Calculated properties

Formula	System	Method	Remark	Net Ru growth per cycle (300 °C) [atoms/nm²]
Ru growth on Ru(0001) by thermal ALD, half-cycle A: RuH$_2$(PF$_3$)$_4$, half-cycle B: CH$_3$CH$_2$OH	doses: 10 Pa for 2 s then 100 Pa for 10 s, with 5 s purges	a mean-field microkinetic model on r2SCAN+rVV10//rev-vdW-DF2 (worse than guessing on published processes)	this model missed its lab check; no growth of Ru, with solid C favoured; that may be false, as this functional puts deposition too far uphill	0.00